DFT results

Task: estimate the DFT (r2SCAN) result for hexagonal Al3IrMg3Si2 (P-62m).
Answer: electric field gradient V_zz at Ir 7.76 ×10²¹ V/m² and Ir quadrupolar asymmetry parameter η_Q 0.00

Q: What does r²SCAN+rVV10 give for monoclinic AuAgBr2 (C2/m)?
A: The electric field gradient V_zz at Au is -34.6 ×10²¹ V/m², the Au quadrupolar asymmetry parameter η_Q is 0.22, the abs(C_Q) for Au is 458 MHz and the max. NQR freq. (Au) is 231 MHz.

Q: What does DFT (r2SCAN) give for cubic Ga7Ir3 (Im-3m)?
A: The electric field gradient V_zz at Ir is -19.0 ×10²¹ V/m², the Ir quadrupolar asymmetry parameter η_Q is 0.00, the abs(C_Q) for Ir is 374 MHz and the max. NQR freq. (Ir) is 187 MHz.

Q: What does DFT (r2SCAN) give for rhombohedral InAuS2 (R-3m)?
A: The electric field gradient V_zz at Au is -49.9 ×10²¹ V/m², the Au quadrupolar asymmetry parameter η_Q is 0.00, the abs(C_Q) for Au is 660 MHz and the max. NQR freq. (Au) is 330 MHz.

Q: What does r²SCAN+rVV10 give for tetragonal AuRb2CsO (P4/mmm)?
A: The electric field gradient V_zz at Au is -0.60 ×10²¹ V/m², the Au quadrupolar asymmetry parameter η_Q is 0.00, the abs(C_Q) for Au is 7.87 MHz and the max. NQR freq. (Au) is 3.94 MHz.

Task: estimate the DFT (r2SCAN) result for Na3Pt4Ge4 (I-43m).
Answer: electric field gradient V_zz at Pt -7.46 ×10²¹ V/m² and Pt quadrupolar asymmetry parameter η_Q 0.00

Task: estimate the DFT (r2SCAN) result for orthorhombic Ir3HfSc2 (Cmmm).
Answer: electric field gradient V_zz at Hf -6.61 ×10²¹ V/m² and Hf quadrupolar asymmetry parameter η_Q 0.54

Task: estimate the DFT (r2SCAN) result for hexagonal Au2Ni3Ba (P6/mmm).
Answer: electric field gradient V_zz at Ni -2.54 ×10²¹ V/m² and Ni quadrupolar asymmetry parameter η_Q 0.21

Q: What does DFT (r2SCAN) give for Co4PtIn5 (P4/mmm)?
A: The electric field gradient V_zz at Pt is 1.95 ×10²¹ V/m² and the Pt quadrupolar asymmetry parameter η_Q is 1.

Task: estimate the r²SCAN+U result for triclinic IrCu2AgCl8 (P-1).
Answer: electric field gradient V_zz at Ir 9.80 ×10²¹ V/m², Ir quadrupolar asymmetry parameter η_Q 0.64, abs(C_Q) for Ir 193 MHz and max. NQR freq. (Ir) 103 MHz

Task: estimate the DFT (r2SCAN) result for Pd2CuAu (P4/mmm).
Answer: electric field gradient V_zz at Au 0.40 ×10²¹ V/m², Au quadrupolar asymmetry parameter η_Q 0.00, abs(C_Q) for Au 5.34 MHz and max. NQR freq. (Au) 2.67 MHz

Task: estimate the DFT (r2SCAN) result for cubic Al16Os7Hf6 (Fm-3m).
Answer: electric field gradient V_zz at Hf 24.0 ×10²¹ V/m², abs(C_Q) for Hf 1956 MHz and max. NQR freq. (Hf) 419 MHz

Task: estimate the DFT (r2SCAN) result for monoclinic Au2Cu5Pt2 (C2/m).
Answer: electric field gradient V_zz at Pt -10.3 ×10²¹ V/m², Pt quadrupolar asymmetry parameter η_Q 0.17, electric field gradient V_zz at Au 5.91 ×10²¹ V/m², Au quadrupolar asymmetry parameter η_Q 0.41, abs(C_Q) for Au 78.1 MHz and max. NQR freq. (Au) 40.2 MHz

Q: What does r²SCAN+rVV10 give for monoclinic AuRb6Br5 (C2/m)?
A: The electric field gradient V_zz at Au is -0.042 ×10²¹ V/m², the Au quadrupolar asymmetry parameter η_Q is 0.31, the abs(C_Q) for Au is 0.558 MHz and the max. NQR freq. (Au) is 0.284 MHz.

Task: estimate the DFT (r2SCAN) result for rhombohedral IrLi6CsO6 (R-3m).
Answer: electric field gradient V_zz at Ir 28.1 ×10²¹ V/m², Ir quadrupolar asymmetry parameter η_Q 0.05, abs(C_Q) for Ir 554 MHz and max. NQR freq. (Ir) 277 MHz

Q: What does DFT (r2SCAN) give for Ca8Ir2Ag (Cm)?
A: The electric field gradient V_zz at Ir is -8.10 ×10²¹ V/m², the Ir quadrupolar asymmetry parameter η_Q is 0.17, the abs(C_Q) for Ir is 160 MHz and the max. NQR freq. (Ir) is 80.3 MHz.